Simulation summary

crystal & symmetry & case & theory & remark & formation energy relative to that of interstitial O next to a vacancy of Al, vacancy on the 2an Al site [eV] \\
\hline
Os2Al3 & I4/mmm & O at a vacancy of Os near Os on Al's site, replacing one 2a Al atom & GGA-PBEsol & not checked against measurements; it's magnetic in only some functionals & -2.66 \\